According to DFT-HSE06, Fe adatom on a freestanding 2H-WS2 monolayer (remark: such sites, shapes and spins missed their lab check) has a height of the Fe atom above the outermost atomic plane (q = 0) of 1.51 Å and a Bader charge on Fe (q = 0) of 0.51 e.